DFT results

We ran HSE06 on trigonal MoNbSeTe<sub>3</sub> (P3m1) (+3% (0001) biaxial strain, out-of-plane dimension fixed) and found that its DOS within ~0.2 eV of E<sub>F</sub> is 0.150 states/eV per atom, its spin polarisation of the electronic states near the Fermi level is -71.71 % and its largest on-site spin moment is 0.715 μB.
When hexagonal ordered Ta<sub>0.5</sub>Nb<sub>1.5</sub>CN (P-6m2) is calculated with LDA (VWN), the DOS within ~0.2 eV of E<sub>F</sub> is 0.415 states/eV per atom.
We ran PBEsol on tetragonal ZnPt<sub>2</sub>TiLa (I-4m2) (+2.25% (100) biaxial strain, out-of-plane dimension fixed) and found that its DOS within ~0.2 eV of E<sub>F</sub> is 1.096 states/eV per atom, its E<sub>strain</sub> is 15.70 meV atom⁻¹ and its mean in-plane stress (negative in compression) is 5.506 GPa.
When trigonal AlTaSi (P3<sub>2</sub>12) is calculated with PBEsol, the DOS within ~0.2 eV of E<sub>F</sub> is 0.459 states/eV per atom.
When tetragonal NbSr<sub>2</sub>O<sub>4</sub> (I4/mmm) (ε_[110] = +2%, uniaxial) is calculated with LDA, the DOS within ~0.2 eV of E<sub>F</sub> is 0.413 states/eV per atom.
We ran PBEsol on trigonal GaNbHfC (P-3m1) and found that its DOS within ~0.2 eV of E<sub>F</sub> is 0.289 states/eV per atom, its VRH shear modulus G is 116.5 GPa, its Hill-averaged Young's modulus is 284.1 GPa, its c<sub>11</sub> is 330.1 GPa, its c<sub>12</sub> is 88.04 GPa and its c<sub>13</sub> is 101.1 GPa.
We ran MS0 on tetragonal Al<sub>2</sub>Ta<sub>3</sub> (P4/mbm) and found that its DOS within ~0.2 eV of E<sub>F</sub> is 0.308 states/eV per atom.
We ran optPBE-vdW on ZrHfNbN3 (P3m1) (-0.75% biaxial strain in the (0001) plane) and found that its DOS within ~0.2 eV of E<sub>F</sub> is 0.359 states/eV per atom, its E<sub>strain</sub> is 1.858 meV atom⁻¹ and its mean in-plane stress (negative in compression) is -3.274 GPa.
When rhombohedral WCaO<sub>3</sub> (R-3c) is calculated with PBEsol, the DOS within ~0.2 eV of E<sub>F</sub> is 0.440 states/eV per atom.
When Mg2InN (P63/mmc) is calculated with HSE12s, the DOS within ~0.2 eV of E<sub>F</sub> is 0.194 states/eV per atom.
We ran MS2 on tetragonal PtLaGe<sub>3</sub> (I4mm) and found that its DOS within ~0.2 eV of E<sub>F</sub> is 0.261 states/eV per atom.
We ran rMS-RPBEl on trigonal Zn<sub>2</sub>LaBaSi<sub>2</sub> (P-3m1) and found that its DOS within ~0.2 eV of E<sub>F</sub> is 0.549 states/eV per atom.